r2SCAN run on Mn2Cu2N (space group P4/mmm) finished: magnetic moment = 1.5 μB per atom
LDA run on MoNiCu (space group P-6m2) finished: density of states within about 0.2 eV of the Fermi level = 0.405 states/eV per atom, mean Fermi velocity = 4.399 10⁵ m/s
HSE06 run on CoPt3(11-20) surface (space group R-3m), 4.1 Å thick film finished: magnetic moment = 1.0 μB per atom
rev-vdW-DF2 run on ScSbS3 (space group C2/m) finished: hole mass (harmonic mean over directions) = 0.872 m_e
HSE06 run on TaNbC2(001) surface (space group I41/amd), 6.7 Å thick film finished: work function = 3.5 eV
OFR2 run on Ca4MgSn3 (space group C2/c), neutral N interstitial (N_i), pure-element reservoirs, 32-atom supercell (remark: doubtful: it includes the strain energy of another functional's geometry) finished: formation energy = -0.2 eV
r2SCAN run on Pd2Ag2Al (space group I4/mmm), (110) surface, 4.1 Å film finished: work function = 4.5 eV
LDA run on GaSF (space group Pnnm), two-dimensional (2D) nanosheet, 4-layer finished: electron affinity = 5.5 eV
BEEF-vdW run on VTe5 (space group Cmcm), two-dimensional (2D) nanosheet, 2-layer finished: theoretical band gap = 0.0 eV
HSE06 run on Ge5S2Se2Te(010) surface (space group Cm), 7.8 Å thick film finished: electron affinity = 3.9 eV
PBEsol run on Zr2TiN (space group P63/mmc), (11-20) surface, 4.8 Å film finished: work function = 3.3 eV
HSE06 run on Mg4Pd3In (space group P4/mmm) finished: bulk modulus = 79 GPa
HSE06 run on Rb2HfClBr5 (space group I4mm) finished: theoretical widest gap near the Fermi level = 4.355 eV, theoretical gap between filled and empty levels = 4.355 eV
r2SCAN run on SrIrCuZn(11-20) surface (space group R3m), 10.7 Å thick film finished: mean distance to the nearest neighbour = 2.582 Å, distance between the film's outermost nuclei = 8.819 Å, shortest distance between two atoms = 2.448 Å
HSE06+D3 run on InGa3Se4 (space group Cm), two-dimensional (2D) nanosheet, 1 ML finished: mean distance to the nearest neighbour = 2.480 Å, height between the outermost atoms = 5.039 Å, lattice constant a = 3.821 Å, lattice constant b = 6.630 Å
GAM run on MgHg2Zn2Te5 (space group I-4m2), Al-for-Mg substitution (Al_Mg), 1 out of 5 finished: theoretical widest gap near the Fermi level = 0.390 eV, theoretical gap between filled and empty levels = 0.000 eV